DFT results

Within ωB97X-D3(BJ), gaseous LaCl3(NMe3) (name: trichloro(trimethylamine)lanthanum) is found to have a distance from central La to ligand Cl of 2.630 Å, a distance between La and N of 2.549 Å, a Cl–La–Cl angle of 120 deg and a Cl–La–N interatomic angle of 93 deg.